Task: estimate the harmonic transition-state theory on RPBE//rev-vdW-DF2 result for the reaction NHN* → NH* + N* on Ir(211).
Answer: decadic logarithm of the forward rate coefficient in s⁻¹ at 200 °C 2.3, decadic logarithm of the forward rate coefficient in s⁻¹ at 300 °C 4.0, decadic logarithm of the forward rate coefficient in s⁻¹ at 400 °C 5.3 and log10 of the reverse reaction rate per site in s⁻¹ at unit coverages and 300 °C -5.6

Task: estimate the harmonic transition-state theory on optB88-vdW//rev-vdW-DF2 result for N2* → 2 N* on Mo(111) (remark: the same calculation in rev-vdW-DF2 missed its lab check on barriers).
Answer: decadic logarithm of the forward rate coefficient in s⁻¹ at 200 °C 11.7, decadic logarithm of the forward rate coefficient in s⁻¹ at 300 °C 11.9, decadic logarithm of the forward rate coefficient in s⁻¹ at 400 °C 12.1, log10 of the reverse reaction rate per site in s⁻¹ at unit coverages and 300 °C -3.7 and log10 of the reaction probability per incident gas molecule at 300 °C 0.0

Q: What does harmonic transition-state theory on r2SCAN+rVV10//rev-vdW-DF2 give for the elementary step CH2CCHCH* + O* → CHCHCCH* + OH* on Ru(10-15) (remark: the same calculation in rev-vdW-DF2 missed its lab check on barriers)?
A: The log10 k_fwd (s⁻¹ per site, unit coverages) at 200 °C is -1.0, the log10 k_fwd (s⁻¹ per site, unit coverages) at 300 °C is 1.4, the log10 k_fwd (s⁻¹ per site, unit coverages) at 400 °C is 3.2 and the log10 of the reverse reaction rate per site in s⁻¹ at unit coverages and 300 °C is 1.4.

Task: estimate the harmonic transition-state theory on RPBE//rev-vdW-DF2 result for CH3C(CH2)CH2_ads → CH3C(CH)CH2_ads + H_ads on silicon-terminated Mo3Si(110).
Answer: decadic logarithm of the forward rate coefficient in s⁻¹ at 200 °C 1.5, decadic logarithm of the forward rate coefficient in s⁻¹ at 300 °C 3.3, decadic logarithm of the forward rate coefficient in s⁻¹ at 400 °C 4.6 and log10 of the reverse reaction rate per site in s⁻¹ at unit coverages and 300 °C 7.1

Q: What does harmonic transition-state theory on optB88-vdW//rev-vdW-DF2 give for the elementary step CH3CH2CHC* + * → CH3CHCHC* + H* on Rh(111) (remark: the same calculation in rev-vdW-DF2 missed its lab check on barriers)?
A: The decadic logarithm of the forward rate coefficient in s⁻¹ at 200 °C is 5.2, the decadic logarithm of the forward rate coefficient in s⁻¹ at 300 °C is 6.5, the decadic logarithm of the forward rate coefficient in s⁻¹ at 400 °C is 7.4 and the log10 of the reverse reaction rate per site in s⁻¹ at unit coverages and 300 °C is 6.7.

Q: What does harmonic transition-state theory on RPBE//rev-vdW-DF2 give for the elementary step CH2NCHC(CH2)O* + O* → CH2C(O)CHNCH* + OH* on Cu(111)?
A: The log10 k_fwd (s⁻¹ per site, unit coverages) at 200 °C is 2.7, the log10 k_fwd (s⁻¹ per site, unit coverages) at 300 °C is 4.5, the log10 k_fwd (s⁻¹ per site, unit coverages) at 400 °C is 5.8 and the log10 of the reverse reaction rate per site in s⁻¹ at unit coverages and 300 °C is 4.8.

Task: estimate the harmonic transition-state theory on r2SCAN+rVV10//rev-vdW-DF2 result for the reaction CH2C(CH)C(CH2)CH2* → CH2C(CH2)C(CH)CH* + H* on Ru/Si-terminated CsCl-type RuSi(110) (remark: the same calculation in rev-vdW-DF2 missed its lab check on barriers).
Answer: decadic logarithm of the forward rate coefficient in s⁻¹ at 200 °C 6.4, decadic logarithm of the forward rate coefficient in s⁻¹ at 300 °C 7.6 and decadic logarithm of the forward rate coefficient in s⁻¹ at 400 °C 8.4

Task: estimate the harmonic transition-state theory on RPBE//rev-vdW-DF2 result for the reaction of Si3H8* with F* to form SiH3SiH2SiH2* and HF* on Si-terminated C49-TiSi2(021) (cell with a < c < b) (remark: an adsorbate has partly split; the surface itself rearranges; a lower path, on which other bonds change too, may exist; a much lower path may exist).
Answer: log10 k_fwd (s⁻¹ per site, unit coverages) at 200 °C -10.7, log10 k_fwd (s⁻¹ per site, unit coverages) at 300 °C -6.5 and log10 k_fwd (s⁻¹ per site, unit coverages) at 400 °C -3.5

Q: What does harmonic transition-state theory on rev-vdW-DF2 give for the reaction CoCp(CO)2* → CoCp(CO)* + CO* on Co(0001) (remark: this method missed its lab check on barriers)?
A: The decadic logarithm of the forward rate coefficient in s⁻¹ at 200 °C is 11.4, the decadic logarithm of the forward rate coefficient in s⁻¹ at 300 °C is 11.7, the decadic logarithm of the forward rate coefficient in s⁻¹ at 400 °C is 11.9, the log10 of the reverse reaction rate per site in s⁻¹ at unit coverages and 300 °C is 7.8 and the log10 of the reaction probability per incident gas molecule at 300 °C is 0.0.

Task: estimate the harmonic transition-state theory on optB88-vdW//rev-vdW-DF2 result for the surface reaction H2* → 2 H* over the Si-terminated (10-12) plane of TaSi2 (remark: the same calculation in rev-vdW-DF2 missed its lab check on barriers; DFT didn't follow the whole path).
Answer: decadic logarithm of the forward rate coefficient in s⁻¹ at 200 °C 3.4, decadic logarithm of the forward rate coefficient in s⁻¹ at 300 °C 4.6, decadic logarithm of the forward rate coefficient in s⁻¹ at 400 °C 5.3, log10 of the reverse reaction rate per site in s⁻¹ at unit coverages and 300 °C 3.1 and log10 of the reaction probability per incident gas molecule at 300 °C -6.5

Task: estimate the harmonic transition-state theory on rev-vdW-DF2 result for SiH4* ⟶ SiH3* + H* at the Si-terminated (011) facet of RhSi (MnP structure type, lattice constants b < a < c) (remark: this method missed its lab check on barriers).
Answer: decadic logarithm of the forward rate coefficient in s⁻¹ at 200 °C 12.1, decadic logarithm of the forward rate coefficient in s⁻¹ at 300 °C 12.3, decadic logarithm of the forward rate coefficient in s⁻¹ at 400 °C 12.4, log10 of the reverse reaction rate per site in s⁻¹ at unit coverages and 300 °C 4.2 and log10 of the reaction probability per incident gas molecule at 300 °C -0.1